We ran r2SCAN on an ordered alloy with Sn substituting for 1 of 32 Si atoms in Si in Fd-3m (neutral Si31Sn cell of symmetry I-43m, in shear on (111) along [11-2], other stresses relaxed) and found that its strain normal to the plane (at 1.4% shear strain) is 0.0 %, its strain normal to the plane (at 3.5% shear strain) is 0.0 %, its strain normal to the plane (at 7% shear strain) is 0.1 %, its strain normal to the plane (at 10.5% shear strain) is 0.1 %, its strain normal to the plane (at 14% shear strain) is 0.2 % and its strain normal to the plane (at 17.5% shear strain) is 0.1 %.

When Rh in Fm-3m (in shear on (110) along [001], other stresses relaxed) is calculated with r2SCAN (remark: run without spin, though a magnetic state lies lower at the highest stress; past the first instability in r2SCAN), the strain normal to the plane (at 31.5% shear strain) is 1.2 %.

When TaN in P-6m2 (WC-type structure, under a constant hydrostatic pressure of 8 GPa, in shear on (0001) along [1-100], other stresses relaxed, stress and strain counted from the hydrostatic state) is calculated with r2SCAN, the strain normal to the plane (at 17.5% shear strain) is 1.3 %, the strain normal to the plane (at 19.2% shear strain) is 1.4 % and the strain normal to the plane (at 21% shear strain) is 1.6 %.

We ran r2SCAN on Ta in Im-3m (in shear on (110) along [001], other stresses relaxed) and found that its strain normal to the plane (at 1.4% shear strain) is 0.0 %, its strain normal to the plane (at 3.5% shear strain) is 0.0 %, its strain normal to the plane (at 7% shear strain) is 0.0 %, its strain normal to the plane (at 10.5% shear strain) is 0.1 % and its strain normal to the plane (at 14% shear strain) is 0.9 %.

We ran r2SCAN on an ordered alloy with Si substituting for 1 of 2 Ge atoms in Ge in Fd-3m (neutral GeSi cell of symmetry F-43m, in shear on (111) along [11-2], other stresses relaxed) and found that its strain normal to the plane (at 1.4% shear strain) is 0.0 %, its strain normal to the plane (at 3.5% shear strain) is 0.0 %, its strain normal to the plane (at 7% shear strain) is 0.1 %, its strain normal to the plane (at 10.5% shear strain) is 0.2 %, its strain normal to the plane (at 14% shear strain) is 0.2 % and its strain normal to the plane (at 17.5% shear strain) is 0.2 %.

When Al in Fm-3m (under a constant hydrostatic tension of 2 GPa, in shear on (111) along [11-2], other stresses relaxed, stress and strain counted from the hydrostatic state) is calculated with r2SCAN (remark: past the first instability in r2SCAN), the strain normal to the plane (at 17.5% shear strain) is 2.6 %, the strain normal to the plane (at 19.2% shear strain) is 3.0 %, the strain normal to the plane (at 21% shear strain) is 3.5 % and the strain normal to the plane (at 24.5% shear strain) is 4.2 %.

We ran r2SCAN on SiC in P6_3mc (4H polytype, in shear on (10-10) along [-12-10], other stresses relaxed) and found that its strain normal to the plane (at 1.4% shear strain) is 0.0 %, its strain normal to the plane (at 3.5% shear strain) is 0.1 %, its strain normal to the plane (at 7% shear strain) is 0.4 %, its strain normal to the plane (at 10.5% shear strain) is 0.8 %, its strain normal to the plane (at 14% shear strain) is 1.4 % and its strain normal to the plane (at 17.5% shear strain) is 2.1 %.

We ran r2SCAN on TaAl3 in I4/mmm (D022 structure, in shear on (010) along [100], other stresses relaxed) and found that its strain normal to the plane (at 21% shear strain) is 5.4 %, its strain normal to the plane (at 24.5% shear strain) is 7.6 %, its strain normal to the plane (at 28% shear strain) is 9.9 % and its strain normal to the plane (at 31.5% shear strain) is 12.7 %.

When MoSi2 in I4/mmm (C11b structure, under a constant hydrostatic pressure of 8 GPa, in shear on (110) along [1-11], other stresses relaxed, stress and strain counted from the hydrostatic state) is calculated with r2SCAN, the strain normal to the plane (at 1.4% shear strain) is 0.0 %, the strain normal to the plane (at 3.5% shear strain) is 0.1 %, the strain normal to the plane (at 7% shear strain) is 0.3 %, the strain normal to the plane (at 10.5% shear strain) is 0.8 %, the strain normal to the plane (at 14% shear strain) is 1.3 % and the strain normal to the plane (at 17.5% shear strain) is 2.0 %.

We ran r2SCAN on an ordered alloy with B on 1 of 8 Ga sites in GaAs in F-43m (neutral Ga7BAs8 cell of symmetry F-43m, in shear on (111) along [11-2], other stresses relaxed) and found that its strain normal to the plane (at 42% shear strain) is -1.0 %.

When an ordered alloy with Ga substituting for 1 of 6 Al atoms in AlN in P6_3mc (wurtzite structure, neutral Al5GaN6 cell of symmetry P31m, in shear on (10-10) along [-12-10], other stresses relaxed) is calculated with r2SCAN, the strain normal to the plane (at 21% shear strain) is 2.8 %, the strain normal to the plane (at 24.5% shear strain) is 3.4 %, the strain normal to the plane (at 26.2% shear strain) is 3.6 % and the strain normal to the plane (at 28% shear strain) is 3.8 %.

We ran r2SCAN on Mo in Im-3m (under a constant hydrostatic tension of 2 GPa, in shear on (112) along [-1-11], other stresses relaxed, stress and strain counted from the hydrostatic state) and found that its strain normal to the plane (at 17.5% shear strain) is 0.4 %, its strain normal to the plane (at 19.2% shear strain) is 0.6 % and its strain normal to the plane (at 21% shear strain) is 0.9 %.

We ran r2SCAN on CoSi2 in Fm-3m (fluorite-type structure, in shear on (111) along [-1-12], other stresses relaxed) (remark: past the first instability in r2SCAN) and found that its strain normal to the plane (at 14% shear strain) is -1.7 %, its strain normal to the plane (at 17.5% shear strain) is -2.6 %, its strain normal to the plane (at 21% shear strain) is -3.2 %, its strain normal to the plane (at 24.5% shear strain) is -3.8 %, its strain normal to the plane (at 28% shear strain) is -4.9 % and its strain normal to the plane (at 31.5% shear strain) is -5.2 %.

When C in Fd-3m (in biaxial tension in (111), equal strains in the plane, free along its normal) is calculated with r2SCAN, the strain normal to the plane (at 12% biaxial strain) is -0.9 %, the strain normal to the plane (at 14% biaxial strain) is -1.0 %, the strain normal to the plane (at 16% biaxial strain) is -1.1 %, the strain normal to the plane (at 18% biaxial strain) is -1.2 %, the strain normal to the plane (at 20% biaxial strain) is -1.3 % and the strain normal to the plane (at 22% biaxial strain) is -1.4 %.

We ran r2SCAN on Ga2O3 in C2/m (β-gallia-type structure, axes b < c < a, β = 104°, in biaxial tension in (100), equal strains in the plane, free along its normal) (remark: past the first instability in r2SCAN) and found that its strain normal to the plane (at 8% biaxial strain) is -8.5 %, its strain normal to the plane (at 8.6% biaxial strain) is -8.7 %, its strain normal to the plane (at 9% biaxial strain) is -8.8 %, its strain normal to the plane (at 9.2% biaxial strain) is -8.9 %, its strain normal to the plane (at 9.5% biaxial strain) is -8.9 % and its strain normal to the plane (at 10% biaxial strain) is -8.8 %.

When GaN in P6_3mc (wurtzite structure, in biaxial tension in (11-20), equal strains in the plane, free along its normal) is calculated with r2SCAN, the strain normal to the plane (at 12% biaxial strain) is -3.9 %.

When ZrB2 in P6/mmm (AlB2-type structure, in shear on (10-11) along [-12-10], other stresses relaxed) is calculated with r2SCAN, the strain normal to the plane (at 21% shear strain) is 3.1 %, the strain normal to the plane (at 24.5% shear strain) is 4.3 %, the strain normal to the plane (at 26.9% shear strain) is 5.2 %, the strain normal to the plane (at 28% shear strain) is 5.8 %, the strain normal to the plane (at 28.9% shear strain) is 6.4 % and the strain normal to the plane (at 29.3% shear strain) is 6.9 %.

We ran r2SCAN on Pd in Fm-3m (in shear on (111) along [1-10], other stresses relaxed) (remark: a lower, probably false magnetic state was set aside) and found that its strain normal to the plane (at 14% shear strain) is 0.5 %, its strain normal to the plane (at 15.8% shear strain) is 0.6 %, its strain normal to the plane (at 16.6% shear strain) is 0.6 %, its strain normal to the plane (at 17.5% shear strain) is 0.6 %, its strain normal to the plane (at 19.2% shear strain) is 0.6 % and its strain normal to the plane (at 21% shear strain) is 0.7 %.

When InP in F-43m (in shear on (001) along [100], other stresses relaxed) is calculated with r2SCAN, the strain normal to the plane (at 21% shear strain) is 3.9 %, the strain normal to the plane (at 24.5% shear strain) is 5.1 %, the strain normal to the plane (at 28% shear strain) is 6.4 % and the strain normal to the plane (at 29.8% shear strain) is 7.9 %.

We ran r2SCAN on Cu in Fm-3m (in shear on (110) along [1-10], other stresses relaxed) and found that its strain normal to the plane (at 15.8% shear strain) is -2.4 % and its strain normal to the plane (at 17.5% shear strain) is -2.9 %.

When Al2O3 in R-3c (corundum-type structure, in shear on (0001) along [1-100], other stresses relaxed) is calculated with r2SCAN, the strain normal to the plane (at 1.4% shear strain) is 0.0 %, the strain normal to the plane (at 3.5% shear strain) is 0.1 %, the strain normal to the plane (at 7% shear strain) is 0.3 %, the strain normal to the plane (at 10.5% shear strain) is 0.6 %, the strain normal to the plane (at 14% shear strain) is 1.2 % and the strain normal to the plane (at 17.5% shear strain) is 2.0 %.

When TiSi2 in Fddd (C54 structure, axes b < a < c, in shear on (001) along [010], other stresses relaxed) is calculated with r2SCAN, the strain normal to the plane (at 1.4% shear strain) is 0.0 %, the strain normal to the plane (at 3.5% shear strain) is 0.0 %, the strain normal to the plane (at 7% shear strain) is 0.1 %, the strain normal to the plane (at 10.5% shear strain) is 0.3 %, the strain normal to the plane (at 14% shear strain) is 0.6 % and the strain normal to the plane (at 17.5% shear strain) is 1.0 %.

When WSi2 in I4/mmm (C11b structure, in biaxial tension in (001), equal strains in the plane, free along its normal) is calculated with r2SCAN (remark: past the first instability in r2SCAN), the strain normal to the plane (at 14% biaxial strain) is -3.1 %, the strain normal to the plane (at 16% biaxial strain) is -3.8 % and the strain normal to the plane (at 18% biaxial strain) is -4.6 %.

We ran r2SCAN on Au in Fm-3m (in shear on (111) along [11-2], other stresses relaxed) and found that its strain normal to the plane (at 1.4% shear strain) is 0.0 %, its strain normal to the plane (at 3.5% shear strain) is 0.0 %, its strain normal to the plane (at 7% shear strain) is 0.5 %, its strain normal to the plane (at 8.8% shear strain) is 0.8 %, its strain normal to the plane (at 10.5% shear strain) is 1.1 % and its strain normal to the plane (at 14% shear strain) is 1.8 %.

When Ir in Fm-3m (under a constant hydrostatic pressure of 4 GPa, in shear on (111) along [11-2], other stresses relaxed, stress and strain counted from the hydrostatic state) is calculated with r2SCAN, the strain normal to the plane (at 1.4% shear strain) is 0.0 %, the strain normal to the plane (at 3.5% shear strain) is 0.1 %, the strain normal to the plane (at 7% shear strain) is 0.4 % and the strain normal to the plane (at 10.5% shear strain) is 0.8 %.

We ran r2SCAN on SrTiO3 in Pm-3m (cubic perovskite structure, in shear on (110) along [001], other stresses relaxed) (remark: in r2SCAN the structure is unstable, or nearly so, even before it's strained) and found that its strain normal to the plane (at 1.4% shear strain) is 0.0 %, its strain normal to the plane (at 3.5% shear strain) is 0.0 %, its strain normal to the plane (at 7% shear strain) is 0.2 %, its strain normal to the plane (at 10.5% shear strain) is 0.4 %, its strain normal to the plane (at 14% shear strain) is 0.8 % and its strain normal to the plane (at 17.5% shear strain) is 1.3 %.

We ran r2SCAN on RuAl in Pm-3m (in biaxial tension in (110), equal strains in the plane, free along its normal) (remark: run without spin, though a magnetic state lies lower at the highest stress) and found that its strain normal to the plane (at 0.8% biaxial strain) is -0.6 %, its strain normal to the plane (at 2% biaxial strain) is -1.4 %, its strain normal to the plane (at 4% biaxial strain) is -2.7 % and its strain normal to the plane (at 6% biaxial strain) is -4.2 %.